We ran r2SCAN-L on vanadium disilicide (Cmcm, No. 63) (using the TiSi2 cell parameters) and found that its DOS near E_F (about ±0.2 eV) is 0.534 states/eV per atom.
We ran DFT (LDA) on O7 Sc2 Sn1 Ti1 (Cm, No. 8) (remark: doubtful: it includes the strain energy of another functional's geometry) and found that its enthalpy of formation is -3.2 eV per atom.
When Ba1 O6 Pb1 W1 (P312, No. 149) is calculated with PET-MAD-S 1.6 (machine-learned potential), the elastic tensor component C44 is 26.57 GPa, the polycrystalline Poisson's ratio ν (Hill average) is 0.345, the polycrystalline longitudinal elastic wave velocity v_l is 4.139 km s⁻¹, the speed of sound (shear waves, polycrystal) is 2.014 km s⁻¹ and the Debye temperature derived from elastic moduli is 264.7 K.
We ran PET-OMAD-S (machine-learned potential) on Sn2 Te5 Zn3 (C2/m, No. 12) (remark: without LO-TO splitting) and found that its highest optical phonon frequency at Γ is 146 cm-1.
We ran optPBE-vdW on Cr3 Sb8 W1 (P422, No. 89) (-3.6% (110) biaxial strain, out-of-plane dimension fixed) and found that its net magnetization is 0.6 μB/atom.
We ran PET-OMat-S (machine-learned potential) on WHfTiO6 (P312) and found that its lowest optical phonon frequency at Γ (imaginary shown as negative) is 60.35 cm-1.
When As1 In4 Sb3 (Pmm2, No. 25) ((001) biaxial strain, ε = +2%) is calculated with DFT-HSE06, the V/N is 34 Å^3/atom.
When In1 La2 Te1 (Cmcm, No. 63) is calculated with PET-MAD-S 1.6 (machine-learned potential), the V/N is 33 Å^3/atom.
We ran DFT (LDA) on F1 Ga1 O1 (R3m, No. 160) (at a pressure of 6 GPa) (remark: without LO-TO splitting) and found that its highest optical phonon frequency at Γ is 582 cm-1.
When Ta2Mo (P4/mmm) is calculated with DFT-r2SCAN, the V/N is 17 Å^3/atom.
We ran DFT-r2SCAN on Ba1 Ca1 S2 (R-3m, No. 166) and found that its static ε_r is 12.
When Pd2 Pt1 Zr1 (P4/mmm, No. 123) is calculated with MACE-MPA-0 (machine-learned potential), the V/N is 16 Å^3/atom.